Computed values

| Formula | Space group | Method | Result |
|---|---|---|---|
| TiMn4Sn | F-43m | DFT-r2SCAN | average Bader volume of Ti 11.4 Å3; average Bader volume of Mn 13.8 Å3; average Bader volume of Sn 21.0 Å3 |
| Sn2MoO6 | P321 | r2SCAN+U | average Bader volume of Sn 10.1 Å3; average Bader volume of Mo 10.3 Å3; average Bader volume of O 12.6 Å3 |
| PtCuSb4 | P21/c | DFT-r2SCAN | average Bader volume of Pt 22.8 Å3; average Bader volume of Cu 14.9 Å3; average Bader volume of Sb 24.7 Å3 |
| GaTiV2O6 | R3 | r2SCAN+U | average Bader volume of Ga 7.2 Å3; average Bader volume of Ti 7.2 Å3; average Bader volume of V 8.5 Å3; average Bader volume of O 11.8 Å3 |